Simulation summary

Formula & Symmetry & Method & Remark & Result \\
\hline
hexagonal YRu$_{3}$AlP & P$\bar{6}$m2, No. 187 & DFT (PBEsol) & doubtful & DOS within ~0.2 eV of E$_{F}$ 0.888 states/eV per atom \\
monoclinic VPtS$_{3}$Se & Pm, No. 6 & vdW-DF-cx & - & DOS within ~0.2 eV of E$_{F}$ 0.287 states/eV per atom; electron spin polarization in an energy window around E$_{F}$ 69.66 %; highest spin magnetic moment among all atomic sites 1.124 μB \\
Fe5WSi4 & P4/mmm & PET-OMat-S (machine-learned potential) & - & atomic volume 11 A^3/atom \\
rhombohedral Mg$_{2}$PbHg$_{4}$Se$_{7}$ & R3m, No. 160 & DFT (PBEsol) & - & formation energy per atom -0.5 eV per atom \\